Bi_4 cluster adsorbed on Ta(110), no chemical reaction with the support | r²SCAN+rVV10 (remark: this method missed its lab check) | energy of the heaped or upright form less the flat-lying form 5.23 eV
Pt6 cluster adsorbed on clean alpha-Al2O3(0001), no chemical reaction with the support | GGA-PBEsol (remark: the same calculation in r2SCAN+rVV10 missed its lab check; the flat form may be barely stable, or a saddle; the flat form isn't level) | energy of the heaped or upright form less the flat-lying form -0.10 eV
Co_5 on single-layer WSe2, no chemical reaction with the support | GGA-PBEsol (remark: the same calculation in r2SCAN+rVV10 missed its lab check; rests on an intact structure that is metastable against reacting with the surface) | energy of the heaped or upright form less the flat-lying form -1.07 eV
Sb_6 cluster adsorbed on a freestanding MoS2 monolayer with a top-side S vacancy concentration of 1/16, no chemical reaction with the support | GGA-PBEsol (remark: the same calculation in r2SCAN+rVV10 missed its lab check; only one of the forms has an atom in the vacancy; the flat form isn't level) | energy of the heaped or upright form less the flat-lying form -3.72 eV
Ta_4 cluster on the clean Ti-terminated TiN(111) surface, no chemical reaction with the support | RPBE (remark: the same calculation in r2SCAN+rVV10 missed its lab check; the slab's magnetism may be an artefact) | energy of the heaped or upright form less the flat-lying form 1.60 eV
adsorbed silver cluster of 4 atoms on clean AlN(10-10), no chemical reaction with the support | rev-vdW-DF2 (remark: the same calculation in r2SCAN+rVV10 missed its lab check) | energy of the heaped or upright form less the flat-lying form 0.39 eV
2-atom Ir cluster on a single sheet of h-BN, no chemical reaction with the support | HSE06+D3(BJ)//r²SCAN+rVV10 (remark: the same calculation in r2SCAN+rVV10 missed its lab check) | energy of the heaped or upright form less the flat-lying form -0.49 eV
Ti_4 cluster on bare TaN(100) with a distorted cubic structure of the substrate, no chemical reaction with the support | r²SCAN+rVV10 (remark: this method missed its lab check; rests on an intact structure that is metastable against reacting with the surface; the slab's magnetism may be an artefact; a soft, vacancy-free slab, unlike the real crystal) | energy of the heaped or upright form less the flat-lying form 2.66 eV
5-atom Ag cluster on the Ag(111) surface, no chemical reaction with the support | r²SCAN+rVV10 (remark: this method missed its lab check) | energy of the heaped or upright form less the flat-lying form 0.38 eV
a 4-atom Pt cluster on Ir(111), unreacted with the surface | RPBE (remark: the same calculation in r2SCAN+rVV10 missed its lab check; a larger cell may hold a lower, longer shape) | energy of the heaped or upright form less the flat-lying form 0.64 eV
cluster of 3 W atoms on Si(111) with each top Si atom bonded to one CH3, no chemical reaction with the support | rev-vdW-DF2 (remark: the same calculation in r2SCAN+rVV10 missed its lab check; may include a change of the surface itself; rests on an intact structure that is metastable against reacting with the surface; the flat form isn't level) | energy of the heaped or upright form less the flat-lying form 0.02 eV
2-atom tin cluster on oxygen-covered Ru(0001) (1/4 monolayer, hcp hollows, 2×2), no chemical reaction with the support | RPBE (remark: the same calculation in r2SCAN+rVV10 missed its lab check) | energy of the heaped or upright form less the flat-lying form 1.98 eV
Mo6 cluster adsorbed on clean alpha-MoO3(010), no chemical reaction with the support | r²SCAN+rVV10 (remark: this method missed its lab check; an atom lies within the surface; a larger cell may hold a lower, longer shape; the flat form isn't level) | energy of the heaped or upright form less the flat-lying form -1.66 eV
Au_6 cluster adsorbed on Cu(111), no chemical reaction with the support | GGA-PBEsol (remark: the same calculation in r2SCAN+rVV10 missed its lab check; a larger cell may hold a lower, longer shape) | energy of the heaped or upright form less the flat-lying form 0.40 eV
adsorbed tantalum cluster of 6 atoms on clean GaN(10-10), no chemical reaction with the support | rev-vdW-DF2 (remark: the same calculation in r2SCAN+rVV10 missed its lab check; a larger cell may hold a lower, longer shape; rests on an intact structure that is metastable against reacting with the surface; the flat form isn't level) | energy of the heaped or upright form less the flat-lying form 0.53 eV
adsorbed ruthenium cluster of 3 atoms on clean RuO2(110), no chemical reaction with the support | GGA-PBEsol (remark: the same calculation in r2SCAN+rVV10 missed its lab check; rests on an intact structure that is metastable against reacting with the surface; the slab's magnetism may be an artefact; the heaped form may be barely stable, or a saddle) | energy of the heaped or upright form less the flat-lying form 1.05 eV